According to rev-vdW-DF2, BiBr$_2$LiO in No. 129 has a ΔH$_f$ of -1.33 eV/atom.

According to r2SCAN+rVV10, CLiNS in No. 63 has a static relative permittivity of 5.5.

At the HSE06 hybrid DFT level, NaZnVO$_4$ (sodium zinc vanadium oxide) in No. 82 shows a computed band-gap energy of 4.89 eV.

According to r2SCAN+rVV10, BF$_4$K in No. 216 has a lowest optical phonon frequency at Γ of -85 cm^-1 and a top of the phonon spectrum at Γ with the LO–TO correction applied of 1157 cm^-1.